Computed values

crystal, case, functional, remark, result
atomic Mo adsorbed on Mo(110) precovered with 23.2 B per nm², 1.12 nm² cell, r2SCAN+rVV10//rev-vdW-DF2, the same calculation in rev-vdW-DF2 missed its lab check on clean surfaces, formation energy relative to Mo(s) -0.66 eV; ΔΔE_ads vs. clean surface (positive = weaker binding) -1.84 eV
surface-hydroxylated m-HfO₂(001) (7.6 OH_br/nm²), "surface O atom (bonded to 2 Hf, and to Hf of the adsorbate; 0.1 Å below the adsorbate-free surface's top heavy atom; O-Hf 2.14 to 2.15 Å, O-adsorbate Hf 1.98 Å) beside the adsorbed product of the step O-H* + O-Hf(NEtMe)3* → (O)2Hf(NEtMe)2* + HNEtMe (earlier: Hf(NEtMe)4 binds at O-H and loses NEtMe as HNEtMe), adsorbed at an areal density of 0.95/nm²", PBEsol ΔSCF on r2SCAN+rVV10 geometries, "its lab check passed, but had no case like this; the product may have lower forms", O 1s XPS binding energy referred to the vacuum level of the surface before adsorption and calibrated to a single measured peak 535.97 eV; EB(O 1s) − EB(substrate O 1s) 0.57 eV
Σ3 (111)[1-10] symmetric tilt grain boundary in CsCl-type IrAl, "uniaxial tensile strain along the GB normal, no Poisson contraction, 0 K, 32-site bicrystal, narrowest width 4.2 Å, GB separation 14 Å, cutoff energy 450 eV", RPBE, not checked against measurements; usually a few % past an instability, peak normal stress σ_max in an ab initio tensile test 25.2 GPa
H₂Se on an amorphous SiO₂ film surface with [OH] = 4.1 nm⁻², "adsorbed without dissociation, 0.69/nm²", r2SCAN+rVV10, "one small patch, and a learned potential made the glass; the surface is metastable, as it has a lower form", slab deformation energy 0.02 eV; adsorbate preparation energy 0.00 eV; E_int between the deformed adsorbate and surface -0.52 eV; nonlocal vdW term of the adsorption energy -0.15 eV; change in zero-point energy upon adsorption 0.06 eV; maximum adsorbate vibrational wavenumber (harmonic approximation) 2447 1/cm
"Si0.5Ge0.5(100)-(2×1), with one F on each dimer atom", "etch step (*Ge)(*GeF)(*Si)SiF + HF(g) → (*Ge)(*Si)SiF2 + *GeHF (HF breaking the Si-Ge dimer bond), at a site where one Si atom starts bonded to F at 1.59, Si at 2.36, Ge at 2.39, Ge at 2.47 Å, 1.22 nm² cell", r2SCAN+rVV10, one random arrangement of the alloy, d(Si–F) of the new bond in the product 1.60 angstrom; d(Ge–H) of the new bond in the product 1.52 angstrom
amorphous ternary oxide containing indium and zinc in a mole ratio of 1 to 3, "O atom (bonded to 2 In and 2 Zn at 1.90 to 2.18 Å), melt-quench model no. 3, without defects", HSE06 on r2SCAN geometries, "such values missed their lab check; a learned potential made the glass; the sign means little, as η is near 1", ¹⁷O quadrupolar coupling constant C_Q -2.13 MHz
BiAlO₃ in its perovskite form, "sp. gr. R3c, zero applied stress, pseudo-cubic basis with c ≥ b ≥ a", PBEsol, not checked against measurements, "average M–X–M angle between connected octahedra 163.0 °; max(abs(α − 90°), abs(β − 90°), abs(γ − 90°)) 0.4 °"
interstitial F at the coincidence interface of Si-terminated CoSi2(111) with two sheets of graphene, "solute coverage of one atom per 1.10 nm², surface unit cells matched 3:7, relative rotation 10.9°, 0.1% and 0.1% strain on graphene", rev-vdW-DF2, "the same calculation in r2SCAN missed its lab check; an idealized interface, with no sites tried inside the graphene", "change in work of separation per solute atom (Rice-Wang model, solute left on the graphene surface, negative for embrittlement) 2.51 eV"